First-principles data

rock-salt CaTe in Fm-3m; DFT (PBE); crystal density 4.251 g cm⁻³; mean nearest-neighbour distance 3.199 Å; cell parameter a 6.399 Å; avg. NN distance at the Te site (6 neighbors) 3.199 Å [measured: density 4.33 g/cm³ (B1), a = 6.35 Å (NaCl type, 298 K)]
CdZn4O5 in I-4m2, #119; DFT (r2SCAN); computed electronic band gap 0.71 eV
PbZrO3 in Amm2, #38, (010) plane strained biaxially by -0.8%; DFT (PBEsol); m_e* 0.33 m₀
HfZr5N6 in Cm, #8, (001) plane strained biaxially by -2.4%; DFT (PBEsol); D(E) averaged from about 0.4 eV below to about 0.4 eV above E_F 0.243 states/eV per atom; E(ε) − E(0) 24.23 meV per atom; half-trace of the in-plane stress tensor (compression negative) -14.31 GPa
Tl2NiZrTe4 in I-42m; revPBE; D(E) averaged from about 0.2 eV below to about 0.2 eV above E_F 0.738 states/eV per atom; spin polarization near the Fermi level -30.16 %; maximum local spin moment 0.767 μ_B
Hf2TaMoSi4 in Pmm2, #25; SevenNet-l3i5 (machine-learned potential) (remark: doubtful: it relaxed to a cell whose proportions differ from the given one's by over 8%); formation enthalpy -0.41 eV atom⁻¹
RuMoCN in P63mc, #186; SevenNet-l3i5 (machine-learned potential); wavenumber of the lowest-lying optical phonon at the Brillouin zone centre (negative if imaginary) -103.2 cm⁻¹
A-type Y2O3 in P-3m1, +2% biaxial strain in the (11-20) plane; PBE0@PBE; computed electronic band gap 6.69 eV [measured: unstrained Y2O3 (Ia-3): band gap 5.5 eV]